titanium platinum silicide (Ti3Pt2Si) in P4/mmm / HSE06 hybrid DFT / formation energy from the elements -0.9 eV/atom
ZrNb2TaS8 in P3m1 / r²SCAN+D3(BJ) / crystal density 4.867 g/cm3 / average nearest-neighbour interatomic distance 2.496 Å / a 3.384 Å / lattice constant c 24.57 Å / average nearest-neighbor distance at the 6-coordinate Ta site 2.483 Å
molybdenum tungsten boride (MoWB) in Cmcm / TM / formation energy from the elements -0.4 eV/atom
tetragonal Fe2B in I4/mcm / DFT-LDA / net spin moment 1.1 μ_B/atom; vs experimental value: saturation moment per atom 1.27 μB (0 K, absolute saturation)
YInSTe in R3m / HSE06 hybrid DFT / lowest optical phonon frequency at Γ (imaginary shown as negative) 53.88 cm-1
intermetallic ScHf2Cu3 in P4/mmm / HSE06 hybrid DFT / single-crystal elastic constant C33 166.4 GPa / single-crystal elastic constant C44 49.86 GPa / Poisson's ratio ν_H in the Hill approximation 0.324
Ba3HfZrTiO9 in P3m1 / HSE06 hybrid DFT / calculated energy gap 4.2 eV
vanadium iron fluoride (VFeF6) in R-3, +2% biaxial (0001) strain at constant perpendicular cell length / DFT (PBEsol) / D(E) averaged from about 0.2 eV below to about 0.2 eV above E_F 0.583 states/eV per atom / near-E_F spin polarization -100 % / largest atomic spin magnetic moment 3.768 μB / strain energy 0.789 meV/atom / mean biaxial stress (tension positive) 1.160 GPa